Calculated properties

According to r²SCAN-D4//ωB97X-D3(BJ), gaseous Co(vtms)(CO)2(NO) (name: dicarbonyl(nitrosyl)(vinyltrimethylsilane)cobalt) (remark: not checked against measurements) has a vertical ionization energy of 7.97 eV, an IE_ad of 7.76 eV, an EA (adiabatic) of 1.24 eV and a vertical detachment energy (VDE) of the anion of 2.00 eV.
At the B2GP-PLYP-D3(BJ)//ωB97X-D3(BJ) level, gaseous W(vtms)(CO)4 (name: tetracarbonyl(vinyltrimethylsilane)tungsten) (remark: not checked against measurements) shows a vertical ionization energy of 7.62 eV, an adiabatic ionisation energy to the rearranged cation of 7.40 eV, an E(neutral) − E(anion) with both at the neutral equilibrium geometry of 0.38 eV, an AEA with rearrangement upon electron attachment of 1.61 eV and a VDE of the rearranged anion of 2.28 eV.
At the ωB97M-V//ωB97X-D3(BJ) level, gaseous Co(CF3)(CO)3 (name: tricarbonyl(trifluoromethyl)cobalt) (remark: not checked against measurements; the double hybrid and the other functionals disagree; a ground state's spin is unsure) shows a vertical ionization energy of 8.21 eV and an EA (adiabatic) of 2.16 eV.
According to CCSD(T)//ωB97X-D3(BJ), gaseous Sn(iPr)(NMe2) (name: (dimethylamido)(isopropyl)tin) (remark: not checked against measurements) has a vertical ionization energy of 7.65 eV, an IE_ad of 7.31 eV, an E(neutral) − E(anion) with both at the neutral equilibrium geometry of 0.30 eV, an EA (adiabatic) of 0.57 eV and a vertical detachment energy (VDE) of the anion of 0.83 eV.
At the CCSD(T)//ωB97X-D3(BJ) level, gaseous WCl5(OH) (name: pentachloro(hydroxo)tungsten) (remark: not checked against measurements) shows a vertical ionization energy of 10.96 eV, an IE_ad of 9.94 eV, an E(neutral) − E(anion) with both at the neutral equilibrium geometry of 3.70 eV, an EA (adiabatic) of 4.00 eV and a vertical detachment energy (VDE) of the anion of 4.11 eV.
At the PBE0-D3(BJ)//ωB97X-D3(BJ) level, gaseous Fe(CO)4(PF3) (name: tetracarbonyl(trifluorophosphine)iron) (remark: not checked against measurements; the double hybrid and the other functionals disagree) shows a vertical ionization energy of 8.52 eV and an IE_ad of 7.68 eV.
At the CCSD(T)//ωB97X-D3(BJ) level, gaseous Rh(CO)(PMe3) (name: carbonyl(trimethylphosphine)rhodium) (remark: not checked against measurements) shows a vertical ionization energy of 6.87 eV, an IE_ad of 6.13 eV, an E(neutral) − E(anion) with both at the neutral equilibrium geometry of 0.90 eV, an EA (adiabatic) of 1.26 eV and a vertical detachment energy (VDE) of the anion of 1.86 eV.
According to B2GP-PLYP-D3(BJ)//ωB97X-D3(BJ), gaseous Mg(OH)(Me-amd) (name: (N,N'-dimethylacetamidinato)(hydroxo)magnesium) (remark: not checked against measurements) has a vertical ionization energy of 7.89 eV and an IE_ad of 7.65 eV.
According to CCSD(T)//ωB97X-D3(BJ), gaseous Ni(O2CH)2 (name: bis(formato)nickel) (remark: not checked against measurements; a ground state's spin is unsure) has a vertical ionization energy of 11.10 eV, an E(neutral) − E(anion) with both at the neutral equilibrium geometry of 1.25 eV and an EA (adiabatic) of 2.03 eV.
According to CCSD(T)//ωB97X-D3(BJ), gaseous ZnCl2(NHMe2) (name: dichloro(dimethylamine)zinc) (remark: not checked against measurements) has a vertical ionization energy of 10.45 eV, an adiabatic ionisation energy (cation relaxes to weakly associated fragments) of 9.06 eV, an EA (adiabatic) of 0.39 eV and a vertical detachment energy (VDE) of the anion of 1.75 eV.
According to CCSD(T)//ωB97X-D3(BJ), gaseous PtBr2(CO)2 (name: dibromodicarbonylplatinum) (remark: not checked against measurements) has a vertical ionization energy of 9.61 eV, an IE_ad of 9.24 eV, an E(neutral) − E(anion) with both at the neutral equilibrium geometry of 1.03 eV, an EA (adiabatic) of 1.92 eV and a vertical detachment energy (VDE) of the anion of 2.84 eV.
At the r²SCAN-D4//ωB97X-D3(BJ) level, gaseous V(NtBu)Br3 (name: tribromo(tert-butylimido)vanadium) (remark: not checked against measurements; the double hybrid and the other functionals disagree) shows a vertical ionization energy of 9.18 eV, an E(neutral) − E(anion) with both at the neutral equilibrium geometry of 2.02 eV, an EA (adiabatic) of 2.57 eV and a vertical detachment energy (VDE) of the anion of 2.90 eV.
At the r²SCAN-D4//ωB97X-D3(BJ) level, gaseous SnF(hmds) (name: (bis(trimethylsilyl)amido)fluorotin) (remark: not checked against measurements) shows a vertical ionization energy of 8.36 eV, an IE_ad of 7.79 eV, an E(neutral) − E(anion) with both at the neutral equilibrium geometry of 0.77 eV, an EA (adiabatic) of 1.14 eV and a vertical detachment energy (VDE) of the anion of 1.50 eV.
According to ωB97M-V//ωB97X-D3(BJ), gaseous TiH(vinyl)3 (name: hydridotrivinyltitanium) (remark: not checked against measurements) has a vertical ionization energy of 9.22 eV, an adiabatic ionisation energy to the rearranged cation of 5.57 eV, an AEA with rearrangement upon electron attachment of 1.21 eV and a VDE of the rearranged anion of 1.80 eV.
According to CCSD(T)//ωB97X-D3(BJ), gaseous SnCl2(SMe2) (name: dichloro(dimethyl sulfide)tin) (remark: not checked against measurements) has a vertical ionization energy of 8.98 eV, an IE_ad of 8.55 eV, an EA_ad (anion is a loosely bound fragment complex) of 1.10 eV and an E(neutral) − E(anion) at the optimised anion geometry (weakly bound fragments) of 2.01 eV.
According to CCSD(T)//ωB97X-D3(BJ), gaseous AlCl3(NMe3) (name: trichloro(trimethylamine)aluminium) (remark: not checked against measurements) has a vertical ionization energy of 10.93 eV, an adiabatic ionisation energy (cation relaxes to weakly associated fragments) of 9.45 eV, an EA_ad (anion is a loosely bound fragment complex) of 0.22 eV and an E(neutral) − E(anion) at the optimised anion geometry (weakly bound fragments) of 4.09 eV.